Computed values

Within derived from the RPA on the spins' coupling (on r²SCAN+U's orbitals), triclinic BaFe2O3(OH)2·9H2O (space group P-1) is found to have a RPA stabilization energy of the lowest antiferro- or ferrimagnetic order over FM of 252 meV per magnetic atom. tetragonal silver manganese aluminum telluride AgMn2AlTe4 (space group P-4m2) was studied in derived from the RPA on the spins' coupling (on r²SCAN+U's orbitals), where its RPA stabilization energy of the lowest antiferro- or ferrimagnetic order over FM equals 275 meV per magnetic atom. Within derived from the RPA on the spins' coupling (on r²SCAN+U's orbitals), LiCoAsO4 (space group Pnma) is found to have a RPA stabilization energy of the lowest antiferro- or ferrimagnetic order over FM of 10 meV per magnetic atom. rhombohedral magnesium chromium ruthenium oxide Mg2CrRuO6 (space group R3) was studied in derived from the RPA on the spins' coupling (on r²SCAN+U's orbitals), where its RPA stabilization energy of the lowest antiferro- or ferrimagnetic order over FM equals 77 meV per magnetic atom. Within derived from the RPA on the spins' coupling (on r²SCAN+U's orbitals), monoclinic Fe2OCl4 (space group C2/m) is found to have a RPA stabilization energy of the lowest antiferro- or ferrimagnetic order over FM of 232 meV per magnetic atom. Within derived from the RPA on the spins' coupling (on r²SCAN+U's orbitals), triclinic vanadium(III) oxyfluoride (space group P1) is found to have a RPA stabilization energy of the lowest antiferro- or ferrimagnetic order over FM of 49 meV per magnetic atom. triclinic Fe2(SO4)2(OH)2·7H2O (space group P1) was studied in derived from the RPA on the spins' coupling (on r²SCAN+U's orbitals), where its RPA stabilization energy of the lowest antiferro- or ferrimagnetic order over FM equals 43 meV per magnetic atom. Within derived from the RPA on the spins' coupling (on r²SCAN+U's orbitals), triclinic lanthanum magnesium molybdenum oxide La4MgMo2O12 (space group P-1) is found to have a RPA stabilization energy of the lowest antiferro- or ferrimagnetic order over FM of 3 meV per magnetic atom. Within derived from the RPA on the spins' coupling (on r²SCAN+U's orbitals), α-CrF4 (space group P42/mnm) is found to have a RPA stabilization energy of the lowest antiferro- or ferrimagnetic order over FM of 14 meV per magnetic atom. Within derived from the RPA on the spins' coupling (on r²SCAN+U's orbitals), tetragonal Mn2SiTe4 (space group I-4) is found to have a RPA stabilization energy of the lowest antiferro- or ferrimagnetic order over FM of 34 meV per magnetic atom. Within derived from the RPA on the spins' coupling (on r²SCAN+U's orbitals), monoclinic Fe2O3·2H2O (space group C2) is found to have a RPA stabilization energy of the lowest antiferro- or ferrimagnetic order over FM of 289 meV per magnetic atom.